Simulation summary

According to LDA, Ni5Sn (Cmmm, orthorhombic) (+2% biaxial strain in the (001) plane) has a density of states within about 0.2 eV of the Fermi energy of 1.500 states/eV per atom.

According to PBEsol, beta-MoNi4 (-2% biaxial strain in the (110) plane) has a density of states within about 0.2 eV of the Fermi energy of 0.967 states/eV per atom, a total energy per atom referenced to zero strain of 11.11 meV/atom and an average in-plane stress (σxx + σyy)/2 (tensile > 0) of -8.077 GPa.

At the rSCAN level, Ni2SnU (Fm-3m, cubic) shows a density of states within about 0.2 eV of the Fermi energy of 1.040 states/eV per atom and a mean magnitude of the group velocity on the Fermi surface of 2.088 10⁵ m/s.

At the r2SCAN level, BiCa4N2SbZn2 (P4/mmm, tetragonal) shows a density of states within about 0.2 eV of the Fermi energy of 0.093 states/eV per atom.

According to r2SCAN, CuPdPtV (F-43m, cubic) has a density of states within about 0.2 eV of the Fermi energy of 1.010 states/eV per atom and a mean magnitude of the group velocity on the Fermi surface of 2.259 10⁵ m/s.

At the r2SCAN level, Fe2In (P-3m1, trigonal) (on the lattice of Fe2Al) shows a density of states within about 0.2 eV of the Fermi energy of 0.334 states/eV per atom, a mean magnitude of the group velocity on the Fermi surface of 6.585 10⁵ m/s, a spin polarization ratio near the Fermi energy of 0.15 %, a G_VRH of 99.20 GPa, a modulus of elasticity (Hill average) of 266.5 GPa and an elastic constant C11 of 469.4 GPa.

At the LAK level, YPd2Zn (Pmma) shows a density of states within about 0.2 eV of the Fermi energy of 0.460 states/eV per atom.

According to HSE06, Gd2Rh3Al (R-3m) (at 5 GPa) has a density of states within about 0.2 eV of the Fermi energy of 0.300 states/eV per atom, a spin polarization ratio near the Fermi energy of 18.60 % and a maximum local spin moment of 7.115 μ_B.

According to HSE06, RhRu7 (Fm-3m, cubic) has a density of states within about 0.2 eV of the Fermi energy of 0.766 states/eV per atom.

According to LDA, Ni2CuSn (Fm-3m) (-1% biaxial strain in the (111) plane) has a density of states within about 0.2 eV of the Fermi energy of 0.498 states/eV per atom, a mean magnitude of the group velocity on the Fermi surface of 6.630 10⁵ m/s, a total energy per atom referenced to zero strain of 2.775 meV/atom and an average in-plane stress (σxx + σyy)/2 (tensile > 0) of -3.564 GPa.

According to HSE06, ditantalum silicide (Ta2Si) (I4/mmm, tetragonal) has a density of states within about 0.2 eV of the Fermi energy of 0.309 states/eV per atom, a mean magnitude of the group velocity on the Fermi surface of 7.416 10⁵ m/s, a G_VRH of 104.8 GPa, a modulus of elasticity (Hill average) of 270.0 GPa, an elastic constant C11 of 325.7 GPa and an elastic constant C12 of 156.7 GPa.

At the WC level, GeNSc3 (Pm-3m, cubic) (at 12 GPa) shows a density of states within about 0.2 eV of the Fermi energy of 0.528 states/eV per atom.

According to MVS, Pd2V (Immm, orthorhombic) (+2% biaxial strain in the (010) plane) has a density of states within about 0.2 eV of the Fermi energy of 0.851 states/eV per atom and a mean magnitude of the group velocity on the Fermi surface of 3.776 10⁵ m/s.

According to sX-LDA, Mg2Pt3Si (R-3m) has a density of states within about 0.2 eV of the Fermi energy of 0.163 states/eV per atom.

According to PBEsol, Ba2IrO6Pd (Fm-3m, cubic) (remark: doubtful: the cells may be in different spin or electronic states, so their differences needn't come from the stated change) has a density of states within about 0.2 eV of the Fermi energy of 1.258 states/eV per atom.

According to HSE06, Ag2Te2Se (C2/m) (-4.5% biaxial strain in the (001) plane, other dimensions held) has a density of states within about 0.2 eV of the Fermi energy of 0.331 states/eV per atom.